Simulation summary

## bare (1̄11) surface of monoclinic HfO₂, N atom (bonded to 2 C and Hf, and to Hf of the surface; N-C 1.46 to 1.48 Å, N-Hf 2.34 Å, N-surface Hf 2.38 Å) of intact adsorbed HfCp(NMe2)3, coverage = 0.76/nm2
PBEsol ΔSCF on r²SCAN+rVV10 geometries results
remark: its lab check passed, but had no case like this
core-level N 1s binding energy (from the vacuum level of the adsorbate-free surface, calibrated to one measured line): 403.41 eV

## bare wurtzite ZnO(10-10), surface Zn atom (bonded to 3 O, and to N of the adsorbate; 0.1 Å above the adsorbate-free surface's top heavy atom) beside the adsorbed product of the step SiMe3(NMe2) → SiMe3* + NMe2*, coverage 0.75 per nm²
PBEsol ΔSCF on r²SCAN+rVV10 geometries results
remark: its lab check passed, but had no case like this; its calibration, in a metal, may not carry over; the product may have lower forms
core-level Zn 2p3/2 binding energy (from the vacuum level of the adsorbate-free surface, calibrated to one measured line): 1025.97 eV

## bulk crystalline CoCl₂ in R-3m, etch reaction CoCl2(s) + 2 NMe3(g) → CoCl2(NMe3)2(g)
HSE06-D3(BJ)//r²SCAN+rVV10 results
remark: only r2SCAN+rVV10 has a lab check's verdict
overall reaction energy per atom removed: -0.26 eV

## MnP-type NiSi with Ni substituted on Si sites at the (101) twin boundary, substituting on the most open Si site, one antisite atom per 1.01 nm²
DFT-r2SCAN results
remark: not checked against measurements; the antisite atom relaxes over 1 Å off that site
segregation energy from a substitutional site in bulk NiSi (negative if bound): -0.28 eV

## the aqueous cleavage of the B-O bond of B(OH)2-OSi(OH)3 (a cluster model of borosilicate glass) by OH⁻ with N(CH3)4⁺, 3 further explicit waters, etchant at 1 mol/L, its parts already together, associative path
B3LYP-D4/C-PCM results
remark: this method missed its lab check
Gibbs energy rise at 25 °C (between the two points that set ωB97M-V's barrier): 38.7 kJ/mol

## non-crystalline Si₃N₄ with 4.3 surface NH₂ and 4.3 surface NH per square nanometer, reaction N-H* + Si2Cl6 → N-Si(SiCl3)Cl2* + HCl, 1.16 nm² surface unit cell
r²SCAN+rVV10 results
remark: its edge-sharing tetrahedra may be unusually reactive; one patch of a glass that a learned potential made; the slab has a lower form
length of the new Si-N bond in the product: 1.68 Å

## reaction TaCl₃(g) → TaCl₂(g) + Cl(g)
ωB97M-V//ωB97X-D3(BJ) results
remark: not checked against measurements; a ground state's spin is unsure; spin-contaminated
bond dissociation energy at 0 K: 4.96 eV

## intermediate 1 for Si-N cleavage of Si(OH)₃-N(SiH₃)₂ (Si3N4 cluster model) by HF in aqueous solution, 3 further explicit waters, etchant at 1 mol/L, associative path; at this point: adduct
B3LYP-D4/C-PCM results
Si-N distance (bond to the leaving group): 1.756 Å
Si-F distance (new bond): 1.752 Å
angle between the new bond and the bond to the leaving group: 91 degrees

## Bi₇Cu₄S₁₂ in #12, r2SCAN-relaxed structure, b < c < a
HSE06 + Boltzmann transport with a constant mean free path results
remark: not checked against measurements
transverse orbital magnetoresistance Δρ/ρ (averaged over three axes, with field times mean free path at 100 T nm): 1.3 %
transverse orbital magnetoresistance Δρ/ρ (averaged over three axes, with field times mean free path at 1000 T nm): 51 %
longitudinal orbital magnetoresistance Δρ/ρ (averaged over three axes, with field times mean free path at 100 T nm): 0.68 %
longitudinal orbital magnetoresistance Δρ/ρ (averaged over three axes, with field times mean free path at 1000 T nm): 15 %

## GaN(0001), with OH on three in four of the top Ga atoms and H2O on the rest, reaction O-H* + MoO2Cl2 → O-MoO2Cl* + HCl (first ligand exchange), 1.05 nm² cell
r²SCAN+rVV10 results
remark: other bonds change too; the polar slab has an unscreened field
H-Cl distance at the transition state (a bond that the reaction forms): 1.48 Å
Mo-O distance at the transition state (a bond that the reaction forms): 1.95 Å
O-H distance at the transition state (a bond that the reaction breaks): 1.34 Å
Mo-Cl distance at the transition state (a bond that the reaction breaks): 3.00 Å
lower bound on the transition state's imaginary frequency: 609 cm-1

## the gas-phase dissociation Mo(allyl)(CO) → Mo(CO) + allyl
CCSD(T)//ωB97X-D3(BJ) results
remark: not checked against measurements; some of this molecule's thresholds have a large triples correction; a ground state's spin is unsure
bond dissociation energy at 0 K: 3.13 eV

## electron-impact dissociative attachment of GeCl₃(OAc) gas forming GeCl₂(OAc) and Cl⁻
ωB97M-V//ωB97X-D3(BJ) results
remark: not checked against measurements
thermochemical threshold energy at 0 K: 0.18 eV

## an isolated pair of neutral Ca and Zn atoms, lowest electronic state found, classical scattering by the repulsive part of the potential, by centre-of-mass energy
scalar-relativistic CCSD(T) results
remark: not checked against measurements; less sure, as one determinant describes the pair poorly
momentum-transfer cross section (at 100 eV): 3.51 Å²
momentum-transfer cross section (at 300 eV): 2.01 Å²
momentum-transfer cross section (at 1000 eV): 1.04 Å²
momentum-transfer cross section (at 3000 eV): 0.519 Å²

## Y-doped wurtzite Al₀.₆₇Sc₀.₃₃N with Y on 8.33% of cation sites, (0001) film, biaxial strain ε = -2%, one Al₂₈Sc₁₆Y₄N₄₈ quasirandom cell, no domain walls
DFT-r2SCAN results
remark: not checked against measurements
elastic constant C11: 288 GPa
elastic constant C12: 155 GPa
elastic constant C13: 129 GPa
elastic constant C33: 239 GPa
elastic constant C44: 80 GPa

## dissociation of CO₂* into CO* and O* on the Si-terminated (112) surface of tetragonal MoSi₂ precovered with 7.3 O atoms/nm², 1.24 nm² surface supercell
rev-vdW-DF2 results
remark: this method missed its lab check on clean surfaces' barriers; the layer has a lower arrangement that the search missed; the surface itself rearranges; counts from the reactant's rearranged layer; the top may be too high, as its layer is in a higher form than the reactant's; may include a further rebuilding of the surface; any barrier to entering the layer is left out; only an estimate, as no saddle converged
energy of the transition state relative to the gas-phase reactant: -0.78 eV

## RuAl(110) + 16.0 F/nm² (adsorbed on the bare surface), surface unit cell of 1.00 nm²
rev-vdW-DF2//r²SCAN+rVV10 results
remark: a rebuilt layer, which a real surface needn't reach; r2SCAN+rVV10 missed its lab check on level shifts; r2SCAN+rVV10's magnetism here may be an artefact
work function: 6.18 eV
change in work function from the unmodified surface: 1.26 eV

## Rh(111) (clean surface), N atom (in H3N2; bonded to H and N, and to 2 Rh of the surface) of the adsorbed product of the step N2H4 → NHNH2* + H* (N2H4 dissociates at a bond to H), coverage = 1.01/nm2
PBEsol ΔSCF on r²SCAN+rVV10 geometries results
remark: the product may have lower forms
core-level N 1s binding energy (from the Fermi level, calibrated to one measured line): 399.45 eV

## bcc Mo(110)/bcc Ta(110) (7 ML)/bcc Mo(110) trilayer, bottom-up, ≤ 3.1% lattice strain, aligned close-packed directions
DFT-r2SCAN results
remark: this method missed its lab check; an idealized interface
work of adhesion (between the Ta and the upper Mo): 5.99 J/m²

## silicon dangling bond with three oxygen back bonds near the interface between SiO₂ and Si(001) (model 2), in the amorphous SiO₂, 2.6 Å away from interface 1
DFT-HSE06 results
remark: one site in one model
net spin moment (charge state -1): 0.00 μB
length of the Si atom's shortest bond, to O (charge state -1): 1.717 Å
intrinsic atomic orbital (IAO) charge of the Si atom (charge state -1): 0.83 e

## trimolybdenum silicide (Mo₃Si) in #223, vacant Mo site
PBEsol + dilute-defect thermodynamics results
remark: the same calculation in r2SCAN missed its lab check on diffusion in compounds
effective (Arrhenius) formation energy at 300 °C (stoichiometric crystal): 2.13 eV
effective (Arrhenius) formation energy at 300 °C (0.2 at.% excess Mo): 2.58 eV
effective (Arrhenius) formation energy at 300 °C (0.2 at.% excess Si): 1.67 eV

## MoS₂/Al₂Se₃ heterobilayer with polar α-In₂Se₃-type Al₂Se₃, 2×2/√3×√3 interface, twist θ = 30°, polar sheet strained to commensurability, its P away from MoS₂, contact on its CN = 6 side
optB86b-vdW results
remark: not checked against measurements
valence band offset (MoS2's edge minus the polar layer's): 0.277 eV
valence band edge of MoS2 relative to the vacuum below the polar layer: -4.220 eV
conduction band offset (MoS2's edge minus the polar layer's): 0.611 eV
conduction band edge of MoS2 relative to the vacuum below the polar layer: -2.454 eV

## aluminum (Al) in #225, fully relaxed (001)[110] shear deformation
DFT-r2SCAN results
remark: past the first instability in r2SCAN
strain normal to the plane (at 21% shear strain): 5.1 %
strain normal to the plane (at 22.5% shear strain): 5.8 %
strain normal to the plane (at 24.5% shear strain): 6.8 %
strain normal to the plane (at 28% shear strain): 8.5 %

## layered hexagonal AlN, held flat, pinned to the wurtzite polymorph's (0001) surface mesh, biaxial in-plane strain of -1%
r²SCAN+rVV10 results
effective coordination number of Al: 3.3
mean bond length of Al: 1.794 Å
effective coordination number of N: 3.3
mean bond length of N: 1.794 Å

## zinc-blende GaAs in F-43m, Mg on Ga's site
DD-RSH-CAM + a hydrogenic model with r²SCAN's band mass results
remark: spin-orbit coupling matters here, and is left out; this method missed its lab check
transition level above valence band (0/-1): 0.03 eV
transition level below conduction band (0/-1): 1.54 eV
lab value: GaAs (F-43m): defect level above the valence band 0.0288 eV (for Mg, acceptor on Ga site); GaAs (zincblende, F-43m): defect level above the valence band 0.028 eV (for Mg, acceptor)